First-principles data

r2SCAN + Landauer transport predicts that Mo bicrystal (bcc) with C interstitial at its asymmetric Σ27 (1 -4 1)/(-11 -4 5) boundary, 35.4° (site ranked 1 of 67 from the most stable by a learned potential, 0.79 solute atoms per nm²) (remark: this method missed its lab check on pure metals' clean boundaries; the solute changed the boundary's structure) has an additional specific resistance due to the solute of 0.023 fΩ m², a RA product of 0.967 fΩ m², a mean electron reflectivity seen from the (1 -4 1) grain of 54.5 %, a mean electron reflectivity seen from the (-11 -4 5) grain of 53.8 % and a Landauer conductance per unit area of 0.5595 ×10¹⁵ S/m². LAK + Landauer transport predicts that asymmetric CSL boundary of fcc Cu with an H interstitial, Σ75, 52.2°, (3 -4 0)/(2 -11 10) (site ranked 48 of 151 from the most stable by a learned potential, 1.04 solute atoms per nm²) (remark: the same calculation in r2SCAN missed its lab check on pure metals' clean boundaries) has an additional specific resistance due to the solute of 0.025 fΩ m², a RA product of 0.227 fΩ m², a 1 − T̄ (T̄ = mean electron transmission probability) of 20.9 % and a Landauer conductance per unit area of 0.9221 ×10¹⁵ S/m². PBEsol + Landauer transport gives Al substituting for Ru at the Σ3 (112)[1-10] symmetric tilt grain boundary in CsCl-type RuAl (2.29 solute atoms per nm²) (remark: the same calculation in r2SCAN missed its lab check on pure metals' clean boundaries; the solute changed the boundary's structure; may not be converged) an additional specific resistance due to the solute of 0.514 fΩ m², a RA product of 1.14 fΩ m², a 1 − T̄ (T̄ = mean electron transmission probability) of 60.8 % and a Landauer conductance per unit area of 0.5353 ×10¹⁵ S/m². PBEsol + Landauer transport gives phosphorus at the Σ3 (111) coherent twin boundary with a [1-10] tilt axis in fcc iridium (substituting for Ir, 1.3 solute atoms per nm²) (remark: the same calculation in r2SCAN missed its lab check on pure metals' clean boundaries; may not be converged) an additional specific resistance due to the solute of 0.116 fΩ m², a RA product of 0.212 fΩ m², a 1 − T̄ (T̄ = mean electron transmission probability) of 28.9 % and a Landauer conductance per unit area of 1.362 ×10¹⁵ S/m².